Computed values

We ran r2SCAN with HSE06 band edges on Sr_i in hexagonal SrAl2O4 (P63) (defect formation energy minimized over growth conditions) (remark: further charges may be stable) and found that its ΔHf (EF = E_VBM + Eg/2) is -1.01 eV. We ran HSE06 on the (Ca_Zr + Sr_Zr) complex in monoclinic ZrO2 (remark: the host may rearrange around Ca_Zr–Sr_Zr(-2); the host may rearrange around Sr_Zr(0)) and found that its Eb for Ca_Zr′′ + Sr_Zr^× -> (Ca_Zr–Sr_Zr)′′ (isolated defects minus complex) is 0.98 eV. When the (Al_Ge + H_i) complex in Ge is calculated with HSE06, the net spin moment at charge 0 is 0 Bohr magnetons. We ran r2SCAN with HSE06 band edges on Sr vacancy in Sr6ZrO8 (Fm-3m) and found that its E_ZPL (electron capture, initial charge -1) is 3.74 eV, its reorganization energy for electron capture by the q = -1 defect is 1.17 eV, its mean phonon energy ħω for electron capture at q = -1 is 43 meV, its S (Huang–Rhys, lower bound) for e⁻ capture at q = -1 is 27.0, its classical barrier for electron capture by multiphonon emission at a center of charge -1 is 1.41 eV and its luminescence peak if a centre of charge -1 captures an electron radiatively is 2.57 eV. When neutral V_Ba in Ba3CaRhO6 (R-3c) (Ba-rich) is calculated with r2SCAN, the formation energy of the unrelaxed defect is 7.78 eV and the change in net magnetic moment is 2 Bohr magnetons. We ran r2SCAN+rVV10 on a (011) slab of C8H6Br2CdN4 (Cmcm) (terminated by 2 H, with 4 H beneath) and found that its Δz of surface H (positive away from the slab center) is -0.27 angstrom. We ran r2SCAN+rVV10 on Sb2TeSe2 (R3m) and found that its calculated minimum direct energy gap is 0.55 eV and its calculated band gap including spin-orbit coupling is 0.22 eV. When CdSe6Br2 (C2/m) is calculated with r2SCAN+rVV10, the layer thickness between outermost atomic planes is 3.80 angstrom, the d_interlayer (bulk) is 6.65 angstrom and the shortest interlayer contact distance d_min is 3.55 angstrom. When Co_Mo in 2H-MoTe2 is calculated with r2SCAN+rVV10 with HSE06 band edges, the number of unpaired spins in charge state +1 is 0.00, the number of unpaired spins in charge state 0 is 1, the number of unpaired spins in charge state -1 is 2 and the number of unpaired spins in charge state -2 is 1. When Tl3IrF7 (Cm) is calculated with r2SCAN+rVV10, the energy above the hull (EAH) is 45 meV per atom, the cohesive energy per atom is 3.76 eV atom⁻¹, the crystal density is 7.63 g cm⁻³ and the formation enthalpy with spin-orbit coupling is -1.838 eV atom⁻¹. We ran r2SCAN on a (1110) slab of ordered Cd0.2Zn0.8O (I-4m2) (CdZn4O5-terminated, with CdZn4O5 beneath) and found that its scalar surface stress ½ Tr f (positive if tensile) is -0.8 N/m. We ran r2SCAN on a learned potential's paths on scandium vacancy hopping in Sc5Ge2Te2 (Cmce) (path: the easiest) and found that its activation energy for migration is 1.70 eV. When the (Be_Si + Sc_Si) complex in 4H-SiC (P63mc) is calculated with HSE06 (remark: Be_Si–Sc_Si(+1) can rearrange into a lower defect; Be_Si–Sc_Si can rearrange into a lower defect), the Eb for Be_Si^× + Sc_Si^× + h⁺ -> (Be_Si–Sc_Si)^• (isolated defects minus complex) is 1.39 eV. We ran HSE06 on NpHBr5 (C2/c) and found that its calculated 1L band gap is 2.56 eV. When the (Cl_O + Ge_Al) complex in sapphire (Al2O3) is calculated with HSE06 (remark: the host may rearrange around Cl_O(-1)), the Eb for Cl_O′ + Ge_Al′ -> (Cl_O–Ge_Al)′′ (isolated defects minus complex) is 2.21 eV. When N_O in Na2Ga2GeO6 (C2/m) (Wyckoff position 4i (0.25, 0, 0.31)) is calculated with r2SCAN with HSE06 band edges, the E_ZPL (electron capture, initial charge 0) is 2.86 eV, the reorganization energy for electron capture by the q = 0 defect is 1.15 eV, the mean phonon energy ħω for electron capture at q = 0 is 64 meV, the S (Huang–Rhys, lower bound) for e⁻ capture at q = 0 is 17.9, the classical barrier for electron capture by multiphonon emission at a center of charge 0 is 0.65 eV and the luminescence peak if a centre of charge 0 captures an electron radiatively is 1.72 eV. When a (100) slab of SmSF (P4/nmm) (terminated by a half-occupied layer of SmSF, with SmSF beneath) is calculated with r2SCAN, the surface energy σ is 1.04 J/m². We ran r2SCAN+rVV10 with HSE06 band edges on Sc_i in ScSbTe3 (Pnma) (defect formation energy minimized over growth conditions) and found that its ΔHf (EF = E_VBM + Eg/2) is 2.32 eV. When a (210) slab of FeSi-type PtGa (PtGa-terminated, with PtGa and PtGa beneath) is calculated with r2SCAN, the workfunction is 4.85 eV. We ran r2SCAN+U on a (10-1) slab of Rb2NaMnO4 (P21/m) (Rb-terminated, with O beneath) and found that its Δz of surface Rb (positive away from the slab center) is -0.14 angstrom. When the (111) surface of NbRu2Ir (P4/mmm) (ending in NbRu2Ir over NbRu2Ir) is calculated with r2SCAN, the surface energy σ is 2.58 J/m². When the (10-11) surface of Li2CeP2 (P-3m1) (ending in Li over P) is calculated with r2SCAN, the surface energy σ is 0.64 J/m². When H_i in CuInSeS (Cc) (defect formation energy minimized over growth conditions) is calculated with r2SCAN with HSE06 band edges, the defect formation energy of the +1 charge state for EF at the valence band edge is 0.88 eV, the defect formation energy of the 0 charge state for EF at the valence band edge is 1.88 eV and the defect formation energy of the -1 charge state for EF at the valence band edge is 3.00 eV. We ran r2SCAN on a (010) slab of CaNiIn4 (Cmcm) (terminated by a half-occupied layer of In, with In beneath) and found that its surface energy σ is 0.82 J/m². When a (100) slab of PtSnSe (Pca21) (SnSe-terminated, with 2 Pt beneath) is calculated with r2SCAN, the Δz of surface Sn (positive away from the slab center) is -0.19 angstrom and the Δz of surface Se (positive away from the slab center) is 0.02 angstrom. When a self-trapped electron in BiMgVO5 (P21/c) is calculated with r2SCAN, the polaron binding energy is 0.79 eV, the energy level below the conduction band minimum is 1.77 eV, the lattice deformation energy is 0.98 eV and the hopping barrier is 0.34 eV. When the (001) surface of ZnAl2SeS3 (P1) (ending in half a plane of Al over 2 S, from the bulk band edges) is calculated with r2SCAN, the electron affinity χ is 3.69 eV. When Tb_Na in NaCuZrS3 (Cmcm) (defect formation energy minimized over growth conditions) is calculated with r2SCAN with HSE06 band edges (remark: further charges may be stable), the defect formation energy of the +2 charge state for EF at the valence band edge is -1.14 eV. When a (100) slab of C6H8Cl2CuN2 (C2/m) (H2Cl-terminated, with 2 H beneath) is calculated with r2SCAN+rVV10, the Δz of surface Cl (positive away from the slab center) is 0.00 angstrom. We ran r2SCAN on the (10-11) surface of TiAs (P63/mmc) (ending in half a plane of As over As and Ti) and found that its workfunction is 4.57 eV. When PdP2S6 (C2) is calculated with r2SCAN+rVV10, the layer thickness between outermost atomic planes is 3.17 angstrom, the relaxation strain of the exfoliated layer is 0.0 %, the d_interlayer (bulk) is 6.45 angstrom and the shortest interlayer contact distance d_min is 3.77 angstrom. We ran r2SCAN+U on a (101) slab of Ruddlesden-Popper Ca2MnO4 (I41/acd) (O-terminated, with CaO and Mn beneath, from the bulk band edges) and found that its electron affinity χ is 4.42 eV.